Q: What does r2SCAN meta-GGA give for cobalt at the (21-31) twin interface in hexagonal close-packed ruthenium (substitutional solute on the Ru site, 1.07 atoms nm⁻²)?
A: The shortest Co-Ru distance is 2.32 Å, the Bader charge of the Co solute is 0.16 e and the expansion normal to the boundary, relative to the clean one is -0.03 Å.